B-niobium(V) oxide (#15), -1.5% strain along the [100] axis, no transverse cell relaxation / DFT-PBEsol / mean nearest-neighbour distance: 1.859 Å / shortest bond length from O to its first coordination sphere: 1.804 Å / maximum distance from O to its first-shell neighbors: 2.206 Å
TiMoCoAl (Pmmm) / PET-OMat-S (machine-learned potential) / lowest q = 0 optical phonon frequency ν_opt (minus sign if imaginary): 104.0 1/cm
Ru4LaGdSi4 (#65), under biaxial strain of +1% in the (010) plane, other dimensions fixed / DFT-PBEsol / mean density of states in a window of roughly ±0.2 eV centred on EF: 0.520 states/eV per atom / spin polarization P close to the Fermi level: -4.16 % / largest local spin magnetic moment μ_spin: 6.806 μ_B / strain energy: 3.862 meV/atom / average in-plane stress (σxx + σyy)/2 (tensile > 0): 3.769 GPa
AlGa3In2N6 (#8), -1.5% biaxial strain parallel to (100) / GFN1-xTB (tight binding) / strain energy: 3.632 meV/atom / average in-plane stress (σxx + σyy)/2 (tensile > 0): -2.807 GPa
V4C (#221) / DFT-PBEsol / formation energy from the elements: -0.13 eV atom⁻¹
CsAsF6 (cesium hexafluoroarsenate) (#148) / DFT-PBEsol / average volume per atom: 17.2 A^3/atom
SnTiBa2O6 (#123) / MACE-MPA-0 (machine-learned potential) / lowest q = 0 optical phonon frequency ν_opt (minus sign if imaginary): -289.9 1/cm
TaAlK4Cl12 (#166) / rSCAN (remark: doubtful: it includes the strain energy of another functional's geometry) / formation energy from the elements: -1.93 eV atom⁻¹
InHg (#187) / DFT (LDA) / mean density of states in a window of roughly ±0.2 eV centred on EF: 0.381 states/eV per atom
wurtzite SiGe, -1.5% [1-100] uniaxial strain / DFT-PBEsol / average volume per atom: 21.0 A^3/atom
fcc titanium / DFT (LDA) / elastic tensor component C44: 57.18 GPa
TlAuTe2 (#119), -0.75% biaxial strain parallel to (001) / revPBE / avg. Fermi velocity vF: 6.564 10⁵ m/s